InGaZnO4 (amorphous, low density, 5.53 g/cm³), O atom (bonded to 2 In and 1 Ga; 3.88 Å from the defect) at two interstitial H from a split H2 (charge 0; as one H on metal and a hydroxyl; the metals nearest to either H are Zn at 1.7 Å, Zn at 1.7 Å, Zn at 2.3 Å, Ga at 2.4 Å and Ga at 2.6 Å) | r2SCAN meta-GGA (remark: not checked against measurements; a learned potential made the glass; with the core hole its sign may differ) | initial-state ΔBE(O 1s) vs. the O mean in the defect-free film -0.23 eV | O 1s binding energy shift in the initial-state approximation, relative to the same atom without the defect -0.18 eV